PBEsol on r2SCAN+rVV10 geometries gives an unsupported (001) nanosheet comprising 6 cationic layers of m-ZrO₂ (P21/c) (2×1 cell, bare, doped with 1 Sr for Zr and 1 O vacancy per 54 Å² cell, dopants in the second cation layer) (remark: not checked against measurements) a solution energy with chemical potentials set by B1 SrO and m-ZrO₂ of 0.276 eV per Sr and a vacuum-level offset of the doped film minus that of the undoped film (dopant-side face relative to the opposite face) of -0.94 eV.